First-principles data

With HSE06 on r²SCAN geometries, we obtain for an added tungsten atom in borosilicate glass with B:Si = 4:15 (midgap Fermi level) (remark: not checked against measurements; the glass is a bond-switching model; no lower charge was tried) a thermodynamically stable charge state of 0.00 e.

With PBEsol on r²SCAN geometries, we obtain for amorphous In$_{2}$O$_{3}$ with one added Ni atom (midgap Fermi level) (remark: not checked against measurements; a learned potential made the glass) a thermodynamically stable charge state of 3 e.

With HSE06 on r²SCAN geometries, we obtain for Cu substituting for Al at the As core of a 90° Shockley partial in aluminium arsenide in F-43m (Burgers vector 1/6⟨112⟩, line along ⟨110⟩, glide plane (111), core structure: glide set, with the double-period reconstruction, one defect per 16.1 Å of line) (remark: not checked against measurements) a ground-state charge of the core-segregated defect with E$_{F}$ at the middle of the band gap of -2 e, a thermodynamically stable defect charge state in bulk, midgap Fermi level of -1 e, a Fermi level above the bulk VBM at which the defect in the bulk changes between charge states +1 and 0 of 0.08 eV, a Fermi level above the bulk VBM at which the defect in the bulk changes between charge states 0 and -1 of 0.47 eV and a Fermi level above the bulk VBM at which the defect in the bulk changes between charge states -1 and -2 of 1.05 eV.

Calculations on an extra K atom in amorphous SnO2 (Fermi level at mid-gap) with PBEsol on r²SCAN geometries (remark: not checked against measurements; a learned potential made the glass) yield a thermodynamically stable charge state of 1 e.

With HSE06 on r²SCAN geometries, we obtain for Ti substituting for Ga at the Ga core of a 30° Shockley partial in gallium(III) arsenide in F-43m (Burgers vector 1/6⟨112⟩, line along ⟨110⟩, glide plane (111), core structure: glide set, with its core atoms paired along the line, one defect per 16.0 Å of line) (remark: not checked against measurements) a ground-state charge of the core-segregated defect with E$_{F}$ at the middle of the band gap of 0.00 e, a thermodynamically stable defect charge state in bulk, midgap Fermi level of 0.00 e, a Fermi level above the bulk VBM at which the defect in the bulk changes between charge states +1 and 0 of 0.29 eV and a Fermi level above the bulk VBM at which the defect in the bulk changes between charge states 0 and -1 of 1.17 eV.

Calculations on interstitial Na at the core of the pure screw threading dislocation with b = [0001] in gallium(III) nitride in P6$_{3}$mc (b = [0001], line direction [0001], lowest-energy core found, one defect every 10.4 Å along the line) with HSE06 on r²SCAN geometries (remark: not checked against measurements) yield a ground-state charge of the core-segregated defect with E$_{F}$ at the middle of the band gap of 1 e, a thermodynamically stable defect charge state in bulk, midgap Fermi level of 1 e and a core-site defect level (+1/-1) above bulk E$_{v}$ of 2.18 eV.

Calculations on As on Ga's site at the perfect screw dislocation in GaP in F-43m (Burgers vector 1/2⟨110⟩, line along ⟨110⟩, core structure: glide set, reconstructed with a double period, one defect per 15.4 Å of line) with HSE06 on r²SCAN geometries (remark: not checked against measurements) yield a ground-state charge of the core-segregated defect with E$_{F}$ at the middle of the band gap of 0.00 e, a thermodynamically stable defect charge state in bulk, midgap Fermi level of 1 e, a core-site defect level (+2/0) above bulk E$_{v}$ of 0.96 eV, a core-site defect level (0/-2) above bulk E$_{v}$ of 1.38 eV, a Fermi level above the bulk VBM at which the defect in the bulk changes between charge states +2 and +1 of 0.80 eV and a Fermi level above the bulk VBM at which the defect in the bulk changes between charge states +1 and 0 of 1.19 eV.

Calculations on Be substituting for Al at a mixed (a+c) threading dislocation in aluminium nitride in P6$_{3}$mc (Burgers vector b = 1/3⟨11-23⟩, ξ ∥ [0001], glide plane (1-100), most stable core structure found, defect spacing of 10.0 Å along the dislocation line) with HSE06 on r²SCAN geometries (remark: not checked against measurements) yield a ground-state charge of the core-segregated defect with E$_{F}$ at the middle of the band gap of -1 e, a thermodynamically stable defect charge state in bulk, midgap Fermi level of -1 e, a core-site defect level (0/-1) above bulk E$_{v}$ of 1.62 eV and a Fermi level above the bulk VBM at which the defect in the bulk changes between charge states 0 and -1 of 1.00 eV.

Calculations on amorphous GeSe$_{2}$ with one added Al atom (midgap Fermi level) with PBEsol on r²SCAN geometries (remark: not checked against measurements; a learned potential made the glass; the cell was lower at charge 0, which isn't counted; the guest binds to a flaw of the glass in some cells) yield a thermodynamically stable charge state of 1 e.

Calculations on amorphous Si$_{2}$N$_{2}$O with one added Sr atom (midgap Fermi level) with HSE06 on r²SCAN geometries (remark: not checked against measurements; a learned potential made the glass; no lower charge was tried; the guest binds to a flaw of the glass in some cells) yield a thermodynamically stable charge state of 2 e.

With HSE06 on r²SCAN geometries, we obtain for Ge on Si's site at the Si core of the basal 90° Shockley partial in SiC in P63mc (4H polytype, Burgers vector 1/3⟨1-100⟩, line along ⟨11-20⟩, glide plane (0001), core structure: glide set, with the single-period reconstruction, one defect per 12.3 Å of line) (remark: not checked against measurements) a ground-state charge of the core-segregated defect with E$_{F}$ at the middle of the band gap of 0.00 e and a thermodynamically stable defect charge state in bulk, midgap Fermi level of 0.00 e.

With PBEsol on r²SCAN geometries, we obtain for amorphous La$_{2}$O$_{3}$ with one added Bi atom (midgap Fermi level) (remark: not checked against measurements; a learned potential made the glass; this method may prefer other sites) a thermodynamically stable charge state of 1 e.

With r²SCAN+rVV10 on r²SCAN geometries, we obtain for amorphous ZnSnO$_{3}$ with one added Ni atom (midgap Fermi level) (remark: not checked against measurements; a learned potential made the glass) a thermodynamically stable charge state of 2 e.

Calculations on a single Ag interstitial in a-C:H with 36% H content (midgap Fermi level) with PBEsol on r²SCAN geometries (remark: not checked against measurements; the glass is a bond-switching model) yield a thermodynamically stable charge state of 1 e.

With r²SCAN+rVV10 on r²SCAN geometries, we obtain for amorphous ZrO$_{2}$ with one added Rh atom (midgap Fermi level) (remark: not checked against measurements; a learned potential made the glass) a thermodynamically stable charge state of 1 e.

With r²SCAN+rVV10 on r²SCAN geometries, we obtain for an extra Nb atom in amorphous InGaZnO4 (Fermi level at mid-gap) (remark: not checked against measurements; a learned potential made the glass; the cell was lower at charge +4, which isn't counted) a thermodynamically stable charge state of 5 e.